r²SCAN+rVV10 predicts that an O atom (bonded to N, and to Hf of the surface) of intact adsorbed N2O on fluorinated monoclinic HfO2(001), with 7.6 bridging F per nm² (coverage 0.95 per nm²) (remark: one of several forms of this termination; the surface is metastable, as it has a lower form) has a r(O-N) of 1.20 angstrom, an oxygen–hafnium bond distance to the surface of 2.46 angstrom and a z coordinate relative to the highest non-hydrogen atom of the slab without adsorbate of 1.1 angstrom.
r²SCAN+rVV10 predicts that an O atom (bonded to N) of intact adsorbed Co(CO)3(NO) on Ir(111), with a quarter layer of O in fcc hollows (2×2) (coverage 0.98 per nm²) (remark: partly dissociated, with a bond stretched by over 18%; at best metastable, as a reacted form is lower) has a r(O-N) of 1.18 angstrom and a z coordinate relative to the highest non-hydrogen atom of the slab without adsorbate of 1.7 angstrom.